Calculated properties

crystal, case, theory, remark, result
an isolated pair of neutral P and Te atoms, "lowest electronic state found, spin-unrestricted", scalar-relativistic r2SCAN, "spin-contaminated, so the true ground state's may differ", net number of unpaired spins (0.4 Å apart) 1
an isolated pair of neutral O and Tc atoms, "lowest electronic state found, spin-unrestricted", scalar-relativistic r2SCAN, -, net number of unpaired spins (0.15 Å apart) 3; net number of unpaired spins (0.2 Å apart) 1; net number of unpaired spins (0.25 Å apart) 1; net number of unpaired spins (0.3 Å apart) 1; net number of unpaired spins (0.35 Å apart) 1; net number of unpaired spins (0.4 Å apart) 1
"Ni–Hg pair (neutral atoms, isolated)", lowest-energy spin-unrestricted solution found, scalar-relativistic MP2, "less sure, as one determinant describes the pair poorly; unlike r2SCAN's", net number of unpaired spins (1.8 Å apart) 2
"Cs–Ta pair (neutral atoms, isolated)", lowest-energy spin-unrestricted solution found, scalar-relativistic r2SCAN, -, net number of unpaired spins (2.8 Å apart) 4
"F–W pair (neutral atoms, isolated)", lowest-energy spin-unrestricted solution found, scalar-relativistic PBE0, unlike r2SCAN's, net number of unpaired spins (1.6 Å apart) 3
an isolated pair of neutral Pd and Sb atoms, "lowest electronic state found, spin-unrestricted", scalar-relativistic ωB97M-V, unlike r2SCAN's, net number of unpaired spins (0.5 Å apart) 3; net number of unpaired spins (1.2 Å apart) 1
"Fe–Pb pair (neutral atoms, isolated)", lowest-energy spin-unrestricted solution found, scalar-relativistic r2SCAN, -, net number of unpaired spins (0.8 Å apart) 2; net number of unpaired spins (0.9 Å apart) 2; net number of unpaired spins (1 Å apart) 2; net number of unpaired spins (1.1 Å apart) 4
"Sc–Rb pair (neutral atoms, isolated)", lowest-energy spin-unrestricted solution found, scalar-relativistic Hartree-Fock, unlike r2SCAN's, net number of unpaired spins (1.2 Å apart) 2
"Kr–Ba pair (neutral atoms, isolated)", lowest-energy spin-unrestricted solution found, scalar-relativistic r2SCAN, -, net number of unpaired spins (2.8 Å apart) 0.00; net number of unpaired spins (3 Å apart) 0.00; net number of unpaired spins (3.25 Å apart) 0.00; net number of unpaired spins (3.5 Å apart) 0.00; net number of unpaired spins (3.75 Å apart) 0.00; net number of unpaired spins (4 Å apart) 0.00
"Al–Ge pair (neutral atoms, isolated)", lowest-energy spin-unrestricted solution found, scalar-relativistic r2SCAN, -, net number of unpaired spins (0.2 Å apart) 3; net number of unpaired spins (0.25 Å apart) 1; net number of unpaired spins (0.3 Å apart) 1; net number of unpaired spins (0.35 Å apart) 1; net number of unpaired spins (0.4 Å apart) 1; net number of unpaired spins (0.45 Å apart) 1
"H–B pair (neutral atoms, isolated)", lowest-energy spin-unrestricted solution found, scalar-relativistic LDA, unlike r2SCAN's, net number of unpaired spins (0.2 Å apart) 0.00
"Fe–Re pair (neutral atoms, isolated)", lowest-energy spin-unrestricted solution found, scalar-relativistic r2SCAN, -, net number of unpaired spins (0.7 Å apart) 3; net number of unpaired spins (0.8 Å apart) 3; net number of unpaired spins (0.9 Å apart) 3; net number of unpaired spins (1 Å apart) 3; net number of unpaired spins (1.1 Å apart) 3; net number of unpaired spins (1.2 Å apart) 3